Computed values

When Na₂SrCdSb₂ (space group Pmc2₁) is calculated with r²SCAN, the density is 4.58 g/cm³, the energy above competing phases is -32 meV/atom and the cohesive energy is 2.46 eV/atom.
We ran PBEsol on PdTiTe₂ (space group Pmn2₁) and found that its density is 6.80 g/cm³.
We ran r²SCAN on Sr3Nb6Si4O26 (space group Cm) and found that its density is 4.17 g/cm³, its energy above competing phases is 52 meV/atom and its cohesive energy is 6.55 eV/atom.
When LiRhSb (space group P4/nmm) is calculated with r²SCAN, the density is 6.99 g/cm³, the energy above competing phases is 10 meV/atom, the cohesive energy is 3.81 eV/atom and the states at Fermi level is 0.56 per eV per atom.
When Ti(SeO₃)₂ (space group P3̄) is calculated with r2SCAN+D4, the density is 3.95 g/cm³.
When MgAuIn (space group P6̄2m) is calculated with r²SCAN, the density is 9.12 g/cm³, the energy above competing phases is 69 meV/atom, the cohesive energy is 2.91 eV/atom and the states at Fermi level is 0.37 per eV per atom.
We ran PBEsol on LaIr2Ge2 (space group I4/mmm) and found that its density is 12.14 g/cm³ and its states at Fermi level is 0.38 per eV per atom.
When delafossite CuGaO2 (space group R-3m) is calculated with r2SCAN+rVV10, the density is 6.36 g/cm³, the energy above competing phases is -10 meV/atom and the cohesive energy is 4.77 eV/atom. Experiment gives CuGaO2 (R-3m) a density of 6.034 g/cm³ (X-ray).
We ran PBE on YAuSi (space group P6₃mc) and found that its density is 8.37 g/cm³, its energy above competing phases is -71 meV/atom, its cohesive energy is 4.78 eV/atom and its states at Fermi level is 0.45 per eV per atom.
When KLi2F3 (space group I4/mmm) is calculated with r2SCAN+rVV10, the density is 2.73 g/cm³, the energy above competing phases is 14 meV/atom and the cohesive energy is 4.25 eV/atom.
When CaSiF₆ (space group R3̄) is calculated with r2SCAN+rVV10, the density is 3.03 g/cm³, the energy above competing phases is -71 meV/atom and the cohesive energy is 5.35 eV/atom. Experimentally, CaSiF6 (phase not stated) has a density of 2.662 g/cm³ (290.7 K).
We ran r2SCAN+rVV10 on SrIrAs (space group P213) and found that its density is 8.52 g/cm³, its energy above competing phases is -3 meV/atom, its cohesive energy is 5.08 eV/atom and its states at Fermi level is 0.21 per eV per atom.
We ran r²SCAN on NaReN₂ (space group P6₃/mmc) and found that its density is 9.44 g/cm³, its energy above competing phases is -169 meV/atom and its cohesive energy is 5.04 eV/atom.
When AuTh₂N₂ (space group P3̄m1) is calculated with r²SCAN, the density is 10.97 g/cm³, the cohesive energy is 6.50 eV/atom and the states at Fermi level is 0.604 per eV per atom.
We ran r2SCAN+rVV10 on Cd₂GeSe₄ (space group I4̄2m) and found that its density is 5.21 g/cm³, its energy above competing phases is 10 meV/atom and its cohesive energy is 3.05 eV/atom.
We ran r²SCAN on HfZnAl₂ (space group P4₂/mmc) and found that its density is 7.57 g/cm³, its cohesive energy is 4.18 eV/atom and its states at Fermi level is 0.228 per eV per atom.
We ran r2SCAN+rVV10 on Pd₂Cu₂Zn₃Sn (space group R3̄m) and found that its density is 9.56 g/cm³, its energy above competing phases is 61 meV/atom, its cohesive energy is 3.49 eV/atom and its states at Fermi level is 0.28 per eV per atom.
We ran r²SCAN on TlAlV₂O₈ (space group C2/m) and found that its density is 5.07 g/cm³, its energy above competing phases is -1 meV/atom and its cohesive energy is 5.48 eV/atom.
When NaBiF4 (space group P4/mmm) is calculated with r²SCAN, the density is 6.01 g/cm³ and the cohesive energy is 3.89 eV/atom.
We ran r²SCAN on BaGaSbO (space group P6₃mc) and found that its density is 5.48 g/cm³, its energy above competing phases is -62 meV/atom and its cohesive energy is 4.23 eV/atom.
When RbK₂Se₃ (space group Amm2) is calculated with r2SCAN+rVV10, the density is 3.14 g/cm³, the energy above competing phases is 5 meV/atom and the cohesive energy is 2.90 eV/atom.
We ran r²SCAN on Pt₂P₃S (space group P1̄) and found that its density is 8.17 g/cm³, its energy above competing phases is 89 meV/atom and its cohesive energy is 4.70 eV/atom.
When LaCuC₂ (space group Amm2) is calculated with r2SCAN+rVV10, the density is 6.54 g/cm³, the energy above competing phases is 170 meV/atom, the cohesive energy is 6.03 eV/atom and the states at Fermi level is 0.23 per eV per atom.
When Sr₂GaNbO₆ (space group C2/m) is calculated with r2SCAN+rVV10, the density is 5.92 g/cm³, the energy above competing phases is -46 meV/atom and the cohesive energy is 6.13 eV/atom.